Computed values

2H-AlN, +1.5% biaxial strain in the (0001) plane
functional: revPBE+D3(BJ)
energy relative to the unstrained cell: 6.389 meV/atom
mean in-plane stress, positive in tension: 6.532 GPa

SnSi3O8 (Cmmm, #65), +2.4% uniaxial strain along [100]
functional: DFT (PBEsol)
energy relative to the unstrained cell: 6.773 meV/atom
uniaxial stress, positive in tension: 10.35 GPa

FePtAs (P-62m, #189), -1.2% biaxial strain in the (0001) plane
functional: PET-OMat-S (machine-learned potential)
energy relative to the unstrained cell: 2.685 meV/atom
mean in-plane stress, positive in tension: -2.449 GPa

AgInBr2 (P-3m1, #164), +3% biaxial strain in the (0001) plane
functional: DFT (PBE)
energy relative to the unstrained cell: 4.176 meV/atom
mean in-plane stress, positive in tension: 0.784 GPa

TaNbO5 (Pmn2_1, #31), +2.4% biaxial strain in the (001) plane, other dimensions held
functional: DFT (PBE)
energy relative to the unstrained cell: 15.34 meV/atom
mean in-plane stress, positive in tension: 7.066 GPa

Mg2GeO4 (P-3m1, #164), +1% biaxial strain in the (0001) plane, other dimensions held
functional: rigid-ion Morse (force field)
energy relative to the unstrained cell: 1.555 meV/atom
mean in-plane stress, positive in tension: 2.114 GPa

bromellite (BeO), +2.25% shear strain between [0001] and [11-20]
functional: TPSS
energy relative to the unstrained cell: 1.516 meV/atom
shear stress: 3.076 GPa

FeTeS (P2_1/c, #14), +1% uniaxial strain along [010]
functional: PET-OMAD-S (machine-learned potential)
energy relative to the unstrained cell: 1.016 meV/atom
uniaxial stress, positive in tension: 1.905 GPa